Computed values

Formula	Symmetry	Case	Theory	Remark	Result
4H-SiC	-	B at the C position, 4H structure, k site of the C sublattice, charge-neutral, 1 unpaired spin, 1E20 defects/cm3, mean over crystal directions	HSE06 (partly with r2SCAN force constants) + T-matrix and Boltzmann transport	the same calculation in r2SCAN missed its lab check; leaves out scattering by the defect's spin or reorientation; rough, as its electronic state depends on the k-points; the force constants are rough	lattice thermal conductivity at 200 K 270 W/(m K); lattice thermal conductivity at 400 K 136 W/(m K); lattice thermal conductivity at 600 K 95.9 W/(m K)
Al2O3/SiO2/Si(001)	-	Si atom (bonded to 4 O at 1.56 to 1.72 Å; 1.5 Å into the amorphous SiO2 from the SiO2/Al2O3 interface nearest the channel's lower face) in a stack	r2SCAN ΔSCF on HSE06 geometries	atoms' shifts narrowly missed their lab check; one small model of the interface; the frozen core made Si's shifts 12% too large in test molecules; includes this model's interface dipole	core-level Si 2p binding-energy shift (relative to the mean line inside the Si) 3.82 eV
the reaction AlHF2* → AlHF* + F* on Ru(0001)	-	-	harmonic transition-state theory on r2SCAN+rVV10//rev-vdW-DF2	the same calculation in rev-vdW-DF2 missed its lab check on barriers	log10 of the forward rate constant in s⁻¹ (200 °C) 2.5; log10 of the forward rate constant in s⁻¹ (300 °C) 4.4; log10 of the forward rate constant in s⁻¹ (400 °C) 5.7; log10 of the backward rate constant in s⁻¹ (300 °C, per site at unit coverages) 11.3; log10 of the reaction probability per collision from the gas (300 °C) 0.0
β-Si3N4(0001) functionalized with NH2 at 6.0/nm² and NH at 6.0/nm²	-	band of the symmetric N-H stretch of weakly hydrogen-bonded NH2 bonded to Si (2 modes per cell) at the reacting site before the step N-H* + SiMe2(NMe2)2 → N-SiMe(NMe2)2* + CH4, cell area 1.5 nm²	r2SCAN+rVV10	-	mean length of the stretching bonds 1.011 Å; Cartesian force constant between the bond's two atoms (along the bond) 41.9 eV/Å²; hydrogen-bond length from H to N 2.24 Å
gas-phase ion-pair formation e⁻ + C6F14 → n-C4F9⁺ + C2F5⁻ + e⁻	-	parent molecule: perfluorohexane	B2GP-PLYP-D3(BJ)//ωB97X-D3(BJ)	not checked against measurements	thermochemical threshold energy at 0 K 10.74 eV
gaseous bis(acetylacetonato)platinum (Pt(acac)2)	-	C atom (bonded to H and 2 C; one of 2 alike), gas phase, single molecule	HSE06 ΔSCF on r2SCAN+rVV10 geometries	its lab check passed, but lacked some of these elements	core-level C 1s binding energy (from the vacuum level, calibrated to one measured line) 289.60 eV; core-level C 1s binding-energy shift (relative to C bonded to 4 H in gaseous CH4) -1.24 eV
scission of surface-bound CH3N(CH2)CHO into surface-bound CH3NCHO and CH2 on Cu(111)	-	-	harmonic transition-state theory on rev-vdW-DF2	this method missed its lab check on barriers	log10 of the forward rate constant in s⁻¹ (200 °C) 1.0; log10 of the forward rate constant in s⁻¹ (300 °C) 3.1; log10 of the forward rate constant in s⁻¹ (400 °C) 4.6; log10 of the backward rate constant in s⁻¹ (300 °C, per site at unit coverages) 4.8
the gas-phase oxidative addition Ru(C2H5)Cp(CO) + H2 → RuH2(C2H5)Cp(CO)	-	-	ωB97X-D3(BJ)	-	Hirshfeld charge on the Ru in the first reactant 0.29 e; H-H distance (reacting bond in the second reactant) 0.76 Å; H-H Mayer bond order (reacting bond in the second reactant) 1.00
a single Sn adatom on bare α-Al2O3(0001)	-	unreacted with the surface	rev-vdW-DF2	the same calculation in r2SCAN+rVV10 missed its lab check; the program warned about an electronic state	binding energy against the free atom (positive if bound) 1.99 eV
the reaction Ir(chd)* + O* → Ir* + cyclo[CH(O)CHCH2CH2CHCH]* on Ir(111)	-	chd: 1,3-cyclohexadiene	r2SCAN+rVV10//rev-vdW-DF2	this method puts whole depositions too far uphill	reaction energy (each species adsorbed separately) 1.02 eV
rhombohedral LaAlO3	R-3c	Na migration by the interstitial mechanism, path: the lowest for long-range travel, charge +1	HSE06 hybrid DFT	not checked against measurements	migration barrier 1.19 eV
ZnInGaO4	R3m	S on O's site, ordered model, (1 Ga + 3 Zn)-coordinated O site, neutral	DFT (PBEsol)	its small supercell probably lowers the symmetry	on-site force constant of S (softest direction) 12.4 eV/Å²; on-site force constant of S (intermediate direction) 13.8 eV/Å²; on-site force constant of S (stiffest direction) 13.8 eV/Å²
the gas-phase reaction Rh(iPr-amd)(C2H4)2 + NH3 → Rh(NH2)(C2H4)2 + HiPr-amd	-	iPr-amd: N,N'-diisopropylacetamidinato	CCSD(T)//PBE0-D3(BJ)	not checked against measurements	reaction enthalpy at 298 K 136.2 kJ/mol
Langmuir–Hinshelwood reaction O* + H2O* → 2 OH* on Rh(111)	-	-	r2SCAN+rVV10//rev-vdW-DF2	not checked against measurements; the slab's lower magnetic state isn't used	reaction energy (each species adsorbed separately) 0.11 eV
ligand redistribution ZnCl2(g) + SiH2Cl2(g) → ZnHCl(g) + SiHCl3(g)	-	-	PW6B95-D3(BJ)//ωB97X-D3(BJ)	not checked against measurements	activation enthalpy at 298 K (from separated reactants, singlet path) 73.1 kJ/mol
amorphous indium gallium zinc oxide with an atomic ratio of In:Ga:Zn = 5:1:3	-	O atom (bonded to 2 In and 2 Zn at 1.99 to 2.18 Å), pristine, quenched model 1	r2SCAN meta-GGA	such values missed their lab check; a learned potential made the glass	quadrupole coupling C_Q of ¹⁷O -1.85 MHz; field-gradient asymmetry η 0.63